Calculated properties

rhombohedral MgGaTeI2 (R3m) by r2SCAN+rVV10 → net spin moment 0.00 μB/atom
Mn3Ni2Zn (P-3m1), (11-20) surface by r²SCAN → work function 4.46 eV